We ran optB86b-vdW on r2SCAN geometries on vacancy-mediated migration of Na in W in Im-3m (substituting for W, as a complex with a vacant W site) (remark: the same calculation in r2SCAN missed its lab check on differences between solutes) and found that its Q with thermal equilibrium vacancies is 4.74 eV and its extrinsic diffusion activation energy (fixed vacancy concentration) is 1.47 eV.
When an ordered monolayer of the alcohol C12H26O (R-OH → RO* + H*, R = dodecyl, H* on a surface anion) on clean monoclinic HfO2(001) is calculated with optB88-vdW on rev-vdW-DF2 geometries (remark: this kind of calculation missed its lab check; at one density or more, includes a rearrangement of the surface), the packing density with the lower energy per molecule (2.53 vs. 3.79) is 2.53 molecules/nm².